Formula & Space group & Case & Method & Remark & Result \\
\hline
monoclinic As3Be8BiGe8P12 & C2, monoclinic & - & r2SCANh & - & cell volume per atom 18.3 Å^3/atom \\
α-GaTe & - & - & r2SCAN+rVV10 & - & magnetic moment per atom 0.00 μB/atom \\
tetragonal CdRb2Se4Si & I-42m, tetragonal & - & HSE & - & theoretical smallest valence-to-conduction band separation at the same k-point 3.37 eV \\
monoclinic calcium zirconium titanium oxide Ca2ZrTiO6 & P2_1/m, monoclinic & neutral O-site vacancy & r²SCAN & unsure & total magnetic moment change ΔM upon vacancy formation 0.00 μ_B \\